Simulation summary

ZnSc$_4$P$_4$S (space group No. 160) by PBEsol → elastic stiffness constant C$_{13}$ 56.67 GPa, elastic stiffness constant C$_{33}$ 104.8 GPa, elastic stiffness constant C$_{44}$ 1.54 GPa, ν$_{VRH}$ 0.454